| Crystal | Symmetry | Case | Theory | Remark | Result |
|---|---|---|---|---|---|
| triclinic In4GaP2As3 | P1, #1 | Sn at the P position (SnP) (next to 1 Ga and 3 In), 1-in-6 replacement | BLYP | - | calculated gap between the highest occupied and lowest unoccupied levels 0.000 eV |
| Y6ScGaN8 | P2/m | neutral N vacancy (site 1 of 4), 32-atom cell | GGA-PBEsol | - | calculated gap between the highest occupied and lowest unoccupied levels 0.000 eV |
| Fr2CdTe2 | Ibam | Cu substituting for Cd, 1 in 6 | r2SCAN50 | - | calculated gap between the highest occupied and lowest unoccupied levels 4.058 eV; total magnetic moment per cell 1 μB; largest single-site spin moment (m_max) 0.696 μB |
| orthorhombic AgCNS | Pnnm, #58 | Se at the N position (SeN), dopant: Se, 25% | r2SCAN+D3(BJ)-ATM | - | calculated gap between the highest occupied and lowest unoccupied levels 0.482 eV |
| monoclinic HfZrSe3Te | Pm, #6 | - | HSE06+D3(BJ) | - | calculated gap between the highest occupied and lowest unoccupied levels 0.096 eV |
| orthorhombic Hf3Ni4As4 (hafnium nickel arsenide) | Fmm2, #42 | neutral Hf vacancy (VHf) (site 1 of 2), 33-atom supercell | HSE | - | calculated gap between the highest occupied and lowest unoccupied levels 0.171 eV; total magnetic moment per cell 4 μB; largest single-site spin moment (m_max) 0.924 μB |
| tetragonal Pb3SnSe2Te2 | P4mm, #99 | Li at the Sn position (LiSn), 1-in-4 replacement | rVV10 | - | calculated gap between the highest occupied and lowest unoccupied levels 0.000 eV |
| double perovskite Ba2MoNiO6 | - | neutral Ni on the Mo site (NiMo), 40-atom supercell | r²SCAN | not the ground state; doubtful: the moment doesn't fit the electron count, so bands are partly filled on this k-mesh | calculated gap between the highest occupied and lowest unoccupied levels 0.000 eV |
| monoclinic VP2O7 | C2/c, #15 | Nb at the vanadium position (Nb_{V}), 1-in-4 replacement | r2SCANh | - | calculated gap between the highest occupied and lowest unoccupied levels 0.598 eV; total magnetic moment per cell 4 μB; largest single-site spin moment (m_max) 0.838 μB |
| chalcopyrite CuGaSe2 | I-42d | - | LDA | - | calculated gap between the highest occupied and lowest unoccupied levels 0.037 eV |
| monoclinic lanthanum tantalate | - | K at the La position (KLa), 1-in-4 replacement | HISS | - | calculated gap between the highest occupied and lowest unoccupied levels 2.831 eV; total magnetic moment per cell 2 μB; largest single-site spin moment (m_max) 0.738 μB |
| trigonal In5Ga3P4As4 | P3m1, #156 | Al at the In position (AlIn) (site 3 of 5), 1-in-15 replacement | GGA-PBEsol | - | calculated gap between the highest occupied and lowest unoccupied levels 0.102 eV |
| monoclinic In3Ga3PAs5 | Cm, #8 | Ge at the Ga position (GeGa) (site 2 of 3), dopant: Ge, 16.7% | r²SCAN | - | calculated gap between the highest occupied and lowest unoccupied levels 0.000 eV |
| monoclinic TiSn3S4Te4 | Cm, #8 | neutral S vacancy (VS) (site 3 of 3), 24-atom supercell | r²SCAN | - | calculated gap between the highest occupied and lowest unoccupied levels 0.071 eV |
| trigonal In2GaPSb2 | P3m1, #156 | - | HSE | - | calculated gap between the highest occupied and lowest unoccupied levels 0.064 eV |
| tetragonal In4AlAs4Sb | I-4m2, #119 | Ga at the Al position (GaAl), 1-in-5 replacement | r²SCAN | - | calculated gap between the highest occupied and lowest unoccupied levels 0.172 eV |
| GaAl2As3 | Pm | neutral Al-on-As antisite (site 6 of 6), 24-atom cell | r²SCAN | - | calculated gap between the highest occupied and lowest unoccupied levels 0.000 eV |
| CdZnO2 | R3m | Se substituting for O (next to 3 Cd and 1 Zn), 1 in 16 | LDA | - | calculated gap between the highest occupied and lowest unoccupied levels 0.000 eV |
| orthorhombic MgVO3 (magnesium vanadium oxide) | Cmcm, #63 | Ca at the Mg position (Ca_{Mg}), 1-in-6 replacement | r²SCAN | - | calculated gap between the highest occupied and lowest unoccupied levels 1.666 eV |
| hexagonal YHBrI | P-6m2, #187 | neutral I vacancy (VI), 32-atom supercell | r2SCAN50 | - | calculated gap between the highest occupied and lowest unoccupied levels 3.257 eV; total magnetic moment per cell 1 μB; largest single-site spin moment (m_max) 0.133 μB |
| BaO8Cl2 | Fddd | neutral H interstitial, 44-atom cell | DD-RSH-CAM | - | calculated gap between the highest occupied and lowest unoccupied levels 6.169 eV; total magnetic moment per cell 1 μB; largest single-site spin moment (m_max) 0.344 μB |
| monoclinic Cd4Hg3Te7 (cadmium mercury telluride) | Cm, #8 | Cl at the Te position (ClTe) (site 1 of 7), 1-in-21 replacement | GGA-PBEsol | - | calculated gap between the highest occupied and lowest unoccupied levels 0.000 eV |
| BaMoO4 | C2/c | Ca substituting for Mo, 1 in 4 | B3LYP | - | calculated gap between the highest occupied and lowest unoccupied levels 2.919 eV; total magnetic moment per cell 4 μB; largest single-site spin moment (m_max) 0.740 μB |
| monoclinic In2GaAlS6 (indium gallium aluminum sulfide) | C2/c, #15 | Ge at the Ga position (GeGa), 1-in-4 replacement | HSE | - | calculated gap between the highest occupied and lowest unoccupied levels 0.000 eV |
| pyrite platinum pernitride | - | Na at the Pt position (NaPt), 1-in-8 replacement | HSE | doubtful: the moment doesn't fit the electron count, so bands are partly filled on this k-mesh | calculated gap between the highest occupied and lowest unoccupied levels 0.000 eV; total magnetic moment per cell 1.5 μB; largest single-site spin moment (m_max) 0.119 μB |
| rhombohedral ordered Cd0.4Zn0.6Te | R3m, #160 | neutral Zn on the Te site (ZnTe) (site 4 of 5), 40-atom supercell | LDA | - | calculated gap between the highest occupied and lowest unoccupied levels 0.000 eV |
| trigonal SnPt3S4Se4 | P3m1, #156 | - | r2SCAN+D3(BJ) | - | calculated gap between the highest occupied and lowest unoccupied levels 0.158 eV |
| PbSnSSe | P21/m | P substituting for Se, 1 in 8 | HSE | - | calculated gap between the highest occupied and lowest unoccupied levels 0.000 eV |
| Cu2ZnGeTe4 | I-42m | Re substituting for Zn, 1 in 4 | BEEF-vdW | - | calculated gap between the highest occupied and lowest unoccupied levels 0.000 eV |
| rhombohedral TlAsTe2 | R3m, #160 | neutral Te on the Tl site (TeTl), 28-atom supercell | WC | - | calculated gap between the highest occupied and lowest unoccupied levels 0.000 eV |
| stannite-type copper cadmium tin sulfide | - | - | r2SCANh | - | calculated gap between the highest occupied and lowest unoccupied levels 0.908 eV |
| hexagonal Zr2Co12Si7 (zirconium cobalt silicide) | P-6, #174 | - | AM05 | - | calculated gap between the highest occupied and lowest unoccupied levels 0.000 eV |